compound & space group & system & functional & remark & result \\
\hline
Ti2Al3C4 & P6_3/mmc & - & PET-OMAD-S (machine-learned potential) & - & ΔEf -0.4 eV per atom \\
GaAlN2 & P3m1 & P3m1 atomic arrangement with 33% mixed pairs & HSE06@PBE & - & calculated band gap 3.8 eV \\
TlGaBi2 & P3m1 & - & DFT (PBE) & - & mass density 7.546 g/cc; average nearest-neighbor distance ⟨dNN⟩ 2.861 Å; a 4.732 Å; c-axis lattice parameter 7.854 Å; avg. NN distance at the Tl site (4 neighbors) 2.988 Å \\
Ti3MnNi2Ge3 & Amm2 & - & DFT (PBE) & - & a 3.660 Å; b 10.92 Å; c-axis lattice parameter 6.358 Å \\
ZrTiN2 & R-3m & with the lattice vectors of ZrMoN2 & DFT (PBE) & - & average nearest-neighbor distance ⟨dNN⟩ 2.210 Å; avg. NN distance at the Ti site (6 neighbors) 2.190 Å \\
Ca3CdF8 & Pm-3m & - & DFT (PBE) & - & a 5.511 Å; mass density 3.815 g/cc; average nearest-neighbor distance ⟨dNN⟩ 2.386 Å \\
Ga3V3N8 & P-6 & +1.6% uniaxial strain along [11-20] & revPBE & doubtful: it includes the strain energy of another functional's geometry & E_strain -1.374 meV/atom \\
TiMoCN & P3m1 & on the lattice of ZrMoCN & rev-vdW-DF2 & - & calculated band gap 0.0 eV \\